Calculated properties

r2SCAN ΔSCF on r2SCAN+rVV10 geometries run on α-cristobalite SiO2(101) with 4.9 single silanols per nm², surface O atom (bonded to Si, and to Hf of the adsorbate; 0.3 Å below the adsorbate-free surface's top heavy atom) beside the adsorbed product of the step O-HfI3* + NH3 → O-HfI2(NH2)* + HI (earlier: HfI4 binds at O-H and loses I as HI), coverage 0.61 per nm² (remark: its lab check passed, but had no case like this; the product may have lower forms) finished: O 1s BE (vs. E_vac of the adsorbate-free surface, one-point calibration to experiment) = 537.09 eV, binding energy offset of the oxygen 1s photoemission peak from the substrate's own peak = -0.89 eV, O 1s initial-state shift vs. the substrate line = -0.11 eV, core-hole screening contribution to the O 1s BE shift relative to the substrate signal = -0.78 eV
r2SCAN ΔSCF on r2SCAN+rVV10 geometries run on OH-terminated m-HfO₂(1̄11) (terminal OH: 2.3 nm⁻², bridging OH: 2.3 nm⁻²), O atom (bonded to C; accepting an H bond from O; one of 2 alike) of intact adsorbed W(CO)6, θ = 0.76 nm⁻² (remark: its lab check passed, but had no case like this; a bond of the surface opens) finished: O 1s BE (vs. E_vac of the adsorbate-free surface, one-point calibration to experiment) = 538.32 eV, binding energy offset of the oxygen 1s photoemission peak from the substrate's own peak = 3.12 eV, O 1s initial-state shift vs. the substrate line = 2.63 eV, core-hole screening contribution to the O 1s BE shift relative to the substrate signal = 0.49 eV
r2SCAN ΔSCF on r2SCAN+rVV10 geometries run on Mo(110), with half a layer of O in threefold hollows (2×1), O atom (bonded to C and Hf; one of 2 alike) of intact adsorbed Hf(OMe)4, coverage 0.89 per nm² (remark: its lab check passed, but had no case like this; the hole is probably overscreened in this small cell) finished: O 1s binding energy (referenced to the Fermi level, calibrated to one measured line) = 531.35 eV
HSE06 ΔSCF on r2SCAN+rVV10 geometries run on bare rutile SnO2(110), surface O atom (bonded to 2 Sn, and to Mo of the adsorbate; 0.1 Å below the adsorbate-free surface's top heavy atom) beside the adsorbed product of the step MoO2Cl2 → MoO2Cl* + Cl*, coverage 0.78 per nm² (remark: its lab check passed, but had no case like this; the product may have lower forms) finished: O 1s BE (vs. E_vac of the adsorbate-free surface, one-point calibration to experiment) = 537.31 eV, binding energy offset of the oxygen 1s photoemission peak from the substrate's own peak = 0.31 eV
RPBE ΔSCF on r2SCAN+rVV10 geometries run on pristine NiAl(110), O atom (bonded to C and Al, and to Al of the surface) of intact adsorbed AlMe2(OiPr), θ = 1.08 nm⁻² (remark: its lab check passed, but had no case like this) finished: O 1s binding energy (referenced to the Fermi level, calibrated to one measured line) = 531.51 eV
r2SCAN ΔSCF run on Mo(110)/amorphous Al₂O₃/Mo(110) with an excess of 6.2 O atoms nm⁻², O atom (bonded to 3 Al at 1.74 to 1.92 Å; 3.1 Å from the defect's centre; 3.5 Å into the amorphous Al2O3 from the electrode's outer plane) at interstitial N (1.3 Å outside the electrode's outer plane) in a stack (remark: atoms' shifts narrowly missed their lab check; one small model of the interface; the stack has a lower, rebuilt form; includes a wider rearrangement of the stack; the oxide's binding energies are probably too high) finished: O 1s binding energy relative to the Fermi level, calibrated to one measured line = 531.58 eV
PBEsol ΔSCF on r2SCAN+rVV10 geometries run on pristine surface of amorphous InGaZnO₄, surface O atom (bonded to 2 Zn, and to C of the adsorbate; 0.8 Å below the adsorbate-free surface's top heavy atom) beside intact adsorbed hexafluorobutadiene, θ = 0.86 nm⁻² (remark: its lab check passed, but had no case like this; one small patch, and a learned potential made the glass; a bond of the surface opens) finished: O 1s BE (vs. E_vac of the adsorbate-free surface, one-point calibration to experiment) = 538.45 eV, binding energy offset of the oxygen 1s photoemission peak from the substrate's own peak = 2.36 eV
r2SCAN ΔSCF on r2SCAN+rVV10 geometries run on OH-terminated amorphous Al₂O₃ (7.2 OH nm⁻²), O atom (in CHO2; bonded to C, and to Al of the surface) of reacted HCOOH (split into CHO2 (on Al) and H (on O)), θ = 0.90 nm⁻² (remark: one small patch, and a learned potential made the glass; the surface is metastable, as it has a lower form; other products may be lower) finished: O 1s BE (vs. E_vac of the adsorbate-free surface, one-point calibration to experiment) = 537.77 eV, binding energy offset of the oxygen 1s photoemission peak from the substrate's own peak = 1.74 eV, O 1s initial-state shift vs. the substrate line = 1.01 eV, core-hole screening contribution to the O 1s BE shift relative to the substrate signal = 0.73 eV